First-principles data

1. gas-phase reaction cyclo[C(O)CH2CHCHCHCHCHCH] → cyclo[C(O)CHCHCHCHCHCHCH] + H: r²SCAN-D4//PBE0-D3(BJ) (remark: a species has a lower, rearranged form) reaction enthalpy Δ_rH at T = 298 K 334.9 kJ/mol
2. the gas-phase reaction HfCpCl3 + C6H5OH → Hf(OC6H5)Cl3 + CpH, second reactant: a molecular model of a phenolic hydroxyl; surface modeled: an oxidised carbon mask, or a resist: ωB97M-V//ωB97X-D3(BJ) (remark: not checked against measurements) enthalpy change of the reaction at 298 K 23.3 kJ/mol, reaction free energy ΔG at 100 °C and 1 bar 16.8 kJ/mol, reaction free energy ΔG at 200 °C and 1 bar 16.0 kJ/mol, reaction free energy ΔG at 300 °C and 1 bar 15.5 kJ/mol, reaction free energy ΔG at 400 °C and 1 bar 15.1 kJ/mol
3. gas-phase reaction Al(dmap)I2 → Al(dmap)I + I, dmap: 1-dimethylamino-2-propoxide: optB88-vdW//PBE0-D3(BJ) (remark: not checked against measurements) reaction enthalpy Δ_rH at T = 298 K 341.4 kJ/mol
4. gas-phase reaction Ir(C2H4)2Cp → Ir(C2H4)2 + Cp: rev-vdW-DF2//PBE0-D3(BJ) (remark: not checked against measurements) reaction enthalpy Δ_rH at T = 298 K 343.7 kJ/mol
5. protonolysis reaction CuI(g) + HCOOH(g) → Cu(HCOO)(g) + HI(g): ωB97M-V//ωB97X-D3(BJ) (remark: this method missed its lab check on transition metals' reaction enthalpies) enthalpy change of the reaction at 298 K 82.7 kJ/mol, reaction free energy ΔG at 100 °C and 1 bar 86.5 kJ/mol, reaction free energy ΔG at 200 °C and 1 bar 87.3 kJ/mol, reaction free energy ΔG at 300 °C and 1 bar 88.0 kJ/mol, reaction free energy ΔG at 400 °C and 1 bar 88.6 kJ/mol
6. gas-phase insertion reaction of SiF2 with AlF3 giving Al(SiF3)F2: r²SCAN-D4//ωB97X-D3(BJ) enthalpy change of the reaction at 298 K -125.9 kJ/mol
7. the gas-phase reaction AlI3 + H2S → AlI2(SH) + HI: r²SCAN-D4//PBE0-D3(BJ) (remark: not checked against measurements) reaction enthalpy ΔH_r at T = 298 K 29.7 kJ/mol
8. the gas-phase reaction Al(CH3O)Cl2 → Al(CH3O)Cl + Cl: ωB97M(2)//PBE0-D3(BJ) (remark: not checked against measurements) reaction enthalpy Δ_rH at T = 298 K 485.1 kJ/mol